With DD-PBE0 on HSE06 geometries, we obtain for a defect pair of a B-on-N antisite defect and a vacant N site in h-boron nitride in P6₃/mmc (at the measured lattice, charge 0, spin 1/2, about Cs symmetry, nucleus: B with 2 N at 1.43 to 1.44 Å and 1 B at 1.58 Å, 1.58 Å from the atom with the most spin) an isotropic ¹¹B hyperfine coupling constant of -15.2 MHz, a dipolar hyperfine coupling T of ¹¹B (A∥ = a_iso + 2T) of 2.49 MHz, a ¹¹B quadrupolar coupling constant C_Q of 4.70 MHz and a N↑ − N↓ in the atom's Voronoi cell of 0.051 electrons.